First-principles data

crystal, symmetry, system, functional, result
ordered In0.5Ga0.5As, R-3m, lattice parameters set to InGaTe2 values, RPBE, density of states within about 0.2 eV of the Fermi energy 0.771 states/eV per atom; Fermi velocity averaged over the Fermi surface 6.068 10⁵ m/s
Co3Ni3Pd2, Pm, -, PBE+D2, density of states within about 0.2 eV of the Fermi energy 1.254 states/eV per atom; spin polarisation in the vicinity of the Fermi level -76.29 %; maximum spin magnetic moment on a single atom 1.940 Bohr magnetons
ZnSiN2, P-6m2, on the lattice of ZnGeN2, r2SCAN+rVV10, density of states within about 0.2 eV of the Fermi energy 0.386 states/eV per atom
Co3Fe2Ni3, P-4m2, -0.5% biaxial strain parallel to (001), LDA, density of states within about 0.2 eV of the Fermi energy 0.877 states/eV per atom; spin polarisation in the vicinity of the Fermi level -29.78 %; maximum spin magnetic moment on a single atom 2.562 Bohr magnetons; strain energy 0.552 meV/atom; mean biaxial stress (tension positive) -1.463 GPa
In2Ni3, R-3m, -, PBE, density of states within about 0.2 eV of the Fermi energy 0.506 states/eV per atom
rock-salt NZr, -, -, LDA, density of states within about 0.2 eV of the Fermi energy 0.325 states/eV per atom; Fermi velocity averaged over the Fermi surface 10.38 10⁵ m/s
TiAl, P-6m2, -, PBE, density of states within about 0.2 eV of the Fermi energy 1.285 states/eV per atom; Fermi velocity averaged over the Fermi surface 2.898 10⁵ m/s
Fe2GaSb, P2_1, "-2.4% (001) biaxial strain, out-of-plane dimension fixed", PBE, density of states within about 0.2 eV of the Fermi energy 0.845 states/eV per atom; spin polarisation in the vicinity of the Fermi level -61.14 %; maximum spin magnetic moment on a single atom 1.671 Bohr magnetons; mean biaxial stress (tension positive) -7.376 GPa